[LAK on r2SCAN geometries] amorphous InGaZnO4 (cooled at 270 K/ps), Ga atom (bonded to 5 O; 3.85 Å from the defect) at an O vacancy (charge +2; the missing O was bonded to 2 In and 2 Zn; nearest metals In at 2.2 Å, In at 2.4 Å, Zn at 2.7 Å, Zn at 2.9 Å and Zn at 3.1 Å) (remark: such values missed their lab check; a learned potential made the glass): C_Q(⁷¹Ga) = 15.0 MHz